DFT results

| crystal | symmetry | case | theory | remark | result |
|---|---|---|---|---|---|
| single gas-phase pair of neutral I and Bi atoms | - | lowest state found, referenced to the free atoms | scalar-relativistic ωB97M-V | not checked against measurements; lacks spin-orbit coupling, which matters here | V(r = 1.2 Å) 169.0 eV; V(r = 1.3 Å) 113.7 eV; V(r = 1.4 Å) 77.45 eV; V(r = 1.5 Å) 53.04 eV; V(r = 1.6 Å) 36.20 eV; V(r = 1.8 Å) 16.06 eV |
| Cu(111) surface carrying 18.2 adsorbed bromine atoms per nm², with no termination before adsorption | - | removal of one surface atom as Cu(g), cell area 0.66 nm² | rev-vdW-DF2//r2SCAN+rVV10 | not checked against measurements; a rebuilt layer, which a real surface needn't reach; an upper bound | removal energy at the easiest site found, with any ligands taken from the surface 3.92 eV |
| W-substitutional Ta in freestanding ML 2H-WSe2 | - | - | rev-vdW-DF2 | - | lowest-energy charge state for a mid-gap Fermi level -1 e |
| a-Zn2SiO4 | - | reaction Si-O + H2O → Si-OH + H-O of one molecule with one Si-O bond, at one 1.6 Å bond picked for a low transition state, with the attacked Si bonded to 4 O, and the leaving O to 1 Si and 1 Zn at an angle of 109° to the bond, in the product | r2SCAN+rVV10 | a learned potential made the glass; other bonds change too | Si–O distance (attacked atom to leaving atom) 2.91 angstrom; separation between the Si under attack and the incoming molecule's O 1.66 angstrom; internuclear distance r from the transferred H to the O of the attacking molecule 2.22 angstrom; d(O_leaving–H_transferred) 0.98 angstrom |
| Hf(NMe2)4 adsorbed on bare β-Si3N4(0001) | - | not dissociated, surface concentration 0.67E14 cm-2 | CCSD(T)-corrected RPA+rSE//r2SCAN+rVV10 | not checked against measurements; partly dissociated, with a bond stretched by over 18%; the surface is metastable, as it has a lower form | adsorbate binding energy Eb (more negative = stronger binding) -8.90 eV |
| dehydrated a-SiO2 surface carrying free OH groups (1.4 per nm²) alongside strained, exposed Si atoms | - | O atom (in C5H9O2; bonded to C; accepting an H bond from O) of reacted tBuCOOH (split into C5H9O2 (on Si) and H (on O)), surface coverage 0.69 nm⁻² | r2SCAN ΔSCF on r2SCAN+rVV10 geometries | its lab check passed, but had no case like this; one small patch, and a learned potential made the glass; the surface is metastable, as it has a lower form; other products may be lower | binding energy Eb of the oxygen 1s level with respect to the vacuum level of the surface without adsorbates (calibrated to one measured line) 538.03 eV; oxygen 1s core-electron binding energy shift (ΔCEBE) from the same level in the substrate -0.14 eV; O 1s BE shift from the substrate line (initial-state part only) -0.01 eV; final-state term of ΔEB(O 1s) relative to the substrate peak -0.13 eV |
| Al(N(CH3)2)3I adsorbed on Al-terminated θ-CuAl2(001) | - | - | r2SCAN+rVV10//rev-vdW-DF2 | the same calculation in rev-vdW-DF2 missed its lab check | formation energy (reference states: Al(s), CH4(g), NH3(g), HI(g), H2(g)) 0.89 eV |
| hexagonal InN | P63mc, no. 186 | intrinsic I1 fault on the (0001) plane, in-plane biaxial strain of +2% (positive = tensile) | HSE06 on r2SCAN geometries | - | change in electron potential energy across the fault in the direction of the cation face -0.161 eV |
| gas-phase reaction SiH2(NHtBu)2 + NH3 → SiH2(NH2)(NHtBu) + tBuNH2 | - | - | transition-state theory on PBE0-D3(BJ) | not checked against measurements; the barrier from the reactants' complex may be much higher | decadic logarithm of the rate per molecule (s⁻¹) at T = 200 °C with 100 Pa of the co-reactant -9.5; decadic logarithm of the rate per molecule (s⁻¹) at T = 300 °C with 100 Pa of the co-reactant -7.5; decadic logarithm of the rate per molecule (s⁻¹) at T = 400 °C with 100 Pa of the co-reactant -6.1 |
| MgO | - | carbon dopant on an oxygen site (C(O)) | r2SCAN with HSE06 band edges | such peaks were too low in GaN | vertical emission energy for radiative hole capture by the -1 state 2.73 eV |
| bare Mo(110) surface | - | reaction [C2H5O]* + Mo(NtBu)2(NMe2)2 → NMe2* + [C2H5O]Mo(NtBu)2(NMe2) (Mo(NtBu)2(NMe2)2 = bis(tert-butylimido)bis(dimethylamido)molybdenum) at a full inhibitor layer of ethanol (bound by EtOH → C2H5O* + ½ H2; 5.9 per nm²), supercell area of 1.54 nm² | rev-vdW-DF2//r2SCAN+rVV10 | not checked against measurements; the separated products may be too high | energy of the separated products relative to the separated reactants 1.27 eV |
| F_O point defect in suspended monolayer SnO | - | - | r2SCAN+rVV10 | a lower bound, as the guest's own compounds aren't counted; not checked against measurements | energy of formation when neutral, tin-rich, taking fluorine from F2 gas -2.32 eV; energy of formation when neutral, oxygen-rich, taking fluorine from F2 gas 0.31 eV |